Calculations on an O atom (bonded to 4 Zn; 3.15 Å from the defect) at interstitial H (charge -1; as H on metal; nearest metals In at 1.8 Å, Zn at 2.7 Å, Zn at 2.7 Å, Ga at 2.9 Å and Ga at 3.3 Å) in amorphous InGaZnO$_4$ with a low mass density of 5.24 g cm⁻³ with r²SCAN (remark: not checked against measurements; a learned potential made the glass; usually not the lowest form at this charge; without the cell's charged background, about 0.2 eV higher per unit of positive charge; with the core hole its sign may differ) yield a ΔE$_B$(O 1s, initial state) with respect to the pristine-film O average of 0.18 eV and a ΔE$_B$(O 1s, initial state) with respect to the same site in the defect-free cell of -0.12 eV.